Q: What does PBE+D3(BJ) give for BaGeAs2 (space group P3m1) (with the lattice vectors of PbGeAs2)?
A: The mean distance to the nearest neighbour is 2.564 Å and the mean distance from the Ba site to its 3 nearest neighbours is 3.028 Å.

Q: What does DFT (PBEsol) give for Sn3GeTe4 (space group R3m) (+2.4% biaxial strain in the (10-10) plane, other dimensions held)?
A: The mean distance to the nearest neighbour is 2.956 Å, the shortest distance from Te to its first shell of neighbours is 2.849 Å and the longest distance from Te to its first shell of neighbours is 3.512 Å.